First-principles data

compound; space group; case; method; remark; result
MoRh7; Fm-3m; neutral C interstitial, 32-atom cell, Rh-rich; N12; doubtful: it includes the strain energy of another functional's geometry; ΔEf 0.73 eV
scheelite-type zirconium orthosilicate; -; point defect K_Zr, 1 in 4; DFT (r2SCAN); -; "total spin magnetic moment of the cell 3 Bohr magnetons; largest atomic spin magnetic moment 0.415 Bohr magnetons"
Ba2SrNBi; P2/m; point defect Sn_Bi, 1 in 6; DFT (LDA); doubtful; "total spin magnetic moment of the cell 0.004 Bohr magnetons; largest atomic spin magnetic moment 0.001 Bohr magnetons"
V2CAs2; R-3m; -; rVV10; -; D(E) averaged from about 0.2 eV below to about 0.2 eV above EF 0.731 states/eV per atom
Au2Cu3; -; film, in (001) orientation,, about 15 Å thick, with Li for the outermost Au; DFT (LDA); doubtful; D(E) averaged from about 0.2 eV below to about 0.2 eV above EF 0.365 states/eV per atom
Cr5S8; C2/m; -; DFT (r2SCAN); "not the ground state; doubtful: the cells may be in different spin or electronic states, so their differences needn't come from the stated change"; "D(E) averaged from about 0.4 eV below to about 0.4 eV above EF 0.311 states/eV per atom; degree of spin polarisation around EF 44.99 %"
Sc2Ru3Co; R-3m; Fe substituting for Co, 1 in 4; DFT (r2SCAN); -; "lattice constant a 5.153 Å; unit-cell edge length c 12.22 Å; average nearest-neighbor distance at the 6-coordinate dopant site 2.521 Å; volume change per atom 0.462 %"
LaYS3; P21/m; (001) surface, 15.6 Å film; DFT (r2SCAN); -; E_vac − E_CBM 4.48 eV
L12 ZrPt3(111) surface; Pm-3m; 9.2 Å film; HSE12; -; vacuum work function 5.20 eV
ZrTiSn; P-62m; (10-10) surface, 12.9 Å film; hybrid DFT (HSE06); -; D(E) averaged from about 0.2 eV below to about 0.2 eV above EF 0.606 states/eV per atom
MgHgSe2; C2/c; -; hybrid DFT (HSE06); -; theoretical energy gap 2.16 eV
HfSn3S5Se3; Pm; point defect Pb_Sn (site 2 of 3), 1 in 9; HSE06+D3(BJ); -; "theoretical largest Eg near the Fermi energy 1.034 eV; theoretical energy gap between occupied and unoccupied states 1.034 eV"
ScAg8Zn2; -; (110) film, about 8 Å thick (on the ordered crystal's own axes), with Au for the outermost Ag; DFT-PBEsol; -; D(E) averaged from about 0.2 eV below to about 0.2 eV above EF 0.417 states/eV per atom
Ba3MoO6; C2/m; (010) surface, 9.1 Å film; DFT-PBEsol; doubtful: the cells may differ in a second way, such as a distortion that only some of them made, so their differences needn't come from the stated change; theoretical Eg^dir 1.825 eV
ZrTi2Mn; P4/mmm; (110) surface, 8.5 Å film; DFT-PBEsol; -; surface energy per unit area 1.99 J/m²
fergusonite yttrium niobate; C2/c; point defect Re_Y, 1 in 8; r2SCAN+D3(BJ)-ATM; -; "total spin magnetic moment of the cell 2 Bohr magnetons; largest atomic spin magnetic moment 1.238 Bohr magnetons"